Calculated properties

compound & space group & case & method & remark & result \\
\hline
SrBaHf2O6 & P4/mmm & - & vdW-DF-cx & doubtful & hole mass (harmonic mean over directions) 1.216 m_e \\
SnSiO4 & P21 & - & optB86b-vdW & doubtful & hole mass (harmonic mean over directions) 5.091 m_e \\
potassium cadmium fluoride & Pm-3m & lattice fixed to that of KZnF3 & WC & doubtful & hole mass (harmonic mean over directions) 0.850 m_e \\
Mg3ZnS4 & R-3m & at 6 GPa & PBEsol & - & hole mass (harmonic mean over directions) 0.934 m_e \\
SnGe2N4 & Imma & -2% equibiaxial strain in (001) & r2SCAN+rVV10 & doubtful & hole mass (harmonic mean over directions) 1.121 m_e \\
WMoSe3Te & - & isolated sheet, uniaxially strained in-plane by +1.5%, normal to a shortest lattice vector & PBE & - & hole mass (harmonic mean over directions) 0.554 m_e; energy relative to the unstrained cell 2.128 meV/atom; uniaxial stress, positive in tension 1.456 N/m \\
2H-aluminium phosphide & - & - & LDA & - & hole mass (harmonic mean over directions) 0.439 m_e; shear modulus (Hill average) 47.70 GPa; Young's modulus (Hill average) 121.3 GPa; elastic constant C11 158.9 GPa; elastic constant C12 60.35 GPa \\
HfSnGe2O8 & I-4 & - & PW91 & doubtful & hole mass (harmonic mean over directions) 4.666 m_e \\
Sn3GeS8 & - & isolated sheet, uniaxial strain of +3% parallel to the shortest primitive vector, no Poisson relaxation & PBEsol & doubtful & hole mass (harmonic mean over directions) 0.572 m_e \\
BaSrTiSnO6 & Pmmm & at 2.5 GPa & GLLB-SC & doubtful & hole mass (harmonic mean over directions) 1.413 m_e \\
Pb2SnTiO6 & P4mm & - & PBEsol+U & - & hole mass (harmonic mean over directions) 0.599 m_e \\
MoSeTe & - & sheet, +1.5% uniaxial strain in its plane, at right angles to a shortest lattice vector, other dimensions held & PBE & doubtful & hole mass (harmonic mean over directions) 0.797 m_e \\
SrPbF4 & R-3m & - & PBEsol & - & hole mass (harmonic mean over directions) 5.498 m_e \\
MoWTe4 & P-6m2 & - & MS2 & doubtful & hole mass (harmonic mean over directions) 0.525 m_e \\
Os4GeSi3 & R3 & -3% equibiaxial strain in (11-20) & PBEsol & doubtful: the gap is so narrow that the bands may be inverted & hole mass (harmonic mean over directions) 1.110 m_e \\
NbS2Cl2 & C2/m & uniaxial [001] strain of -1.2% & WC & doubtful & hole mass (harmonic mean over directions) 2.101 m_e \\
tetragonal LaOBiS2 & - & uniaxial [110] strain of +1.5% & vdW-DF-cx & - & hole mass (harmonic mean over directions) 1.652 m_e; energy relative to the unstrained cell 2.238 meV/atom; uniaxial stress, positive in tension 2.082 GPa \\
Mg2Zn2S3Se & P3m1 & - & r²SCAN & - & hole mass (harmonic mean over directions) 0.638 m_e \\
SbOCl3 & P42/mnm & at 1.5 GPa & rev-vdW-DF2 & - & hole mass (harmonic mean over directions) 2.009 m_e \\
cubic diantimony trioxide & - & +1% equibiaxial strain in (001) & r2SCAN+D4 & doubtful & hole mass (harmonic mean over directions) 2.035 m_e \\
BiSb3SeTe5 & Cm & - & r2SCAN+rVV10 & doubtful: the gap is so narrow that the bands may be inverted & hole mass (harmonic mean over directions) 0.111 m_e \\
SnGeSSe3 & - & isolated sheet & PBEsol & doubtful: the gap is so narrow that the bands may be inverted & hole mass (harmonic mean over directions) 0.352 m_e \\
Na7AgB4O10 & P1 & - & PBE & doubtful & hole mass (harmonic mean over directions) 9.040 m_e \\
YLuTa2O8 & C2 & +1.2% equibiaxial strain in (001) & mBJ & - & hole mass (harmonic mean over directions) 2.323 m_e \\
PbGeTi2O6 & I4mm & -3% equibiaxial strain in (001) & MS2 & - & hole mass (harmonic mean over directions) 0.849 m_e \\
BaMgTe2O7 & Ama2 & - & PBE & doubtful & hole mass (harmonic mean over directions) 1.823 m_e \\
Mn2PI & R-3m & - & PBE & - & hole mass (harmonic mean over directions) 0.488 m_e; largest spin moment on one atom 3.735 μB \\
Al2AsSb & P3m1 & - & r²SCAN & - & hole mass (harmonic mean over directions) 0.264 m_e; shear modulus (Hill average) 36.64 GPa; Young's modulus (Hill average) 92.15 GPa; elastic constant C11 116.2 GPa; elastic constant C12 41.11 GPa \\
HfSnTi2O8 & P2 & - & PBEsol & doubtful & hole mass (harmonic mean over directions) 2.628 m_e \\
La2CrO6 & I-42m & - & PBEsol & doubtful & hole mass (harmonic mean over directions) 2.490 m_e \\
MgZnO2 & P3m1 & +3% equibiaxial strain in (0001) & PBEsol & - & hole mass (harmonic mean over directions) 0.891 m_e; energy relative to the unstrained cell 15.96 meV/atom; mean in-plane stress, positive in tension 7.143 GPa \\
monoclinic silver(I) carbonate & - & uniaxial [010] strain of -1.6% & r²SCAN & doubtful & hole mass (harmonic mean over directions) 1.155 m_e \\